Crystal; Symmetry; System; Theory; Remark; Result
triclinic Sn6Sb2TeSe3; P-1; neutral missing Sn atom (v_Sn) (next to 3 Sb and 3 Se), 36 atoms/cell; DFT-HSE06; doubtful: the cells may differ in a second way, such as a distortion that only some of them made, so their differences needn't come from the stated change; near-Fermi-level density of states (DOS, window half-width ≈ 0.4 eV) 0.361 states/eV per atom
tetragonal IrRhNi2(100) surface; I-4m2; slab thickness = 7.2 Å; r2SCAN+rVV10; -; surface energy γ 3.1 J m⁻²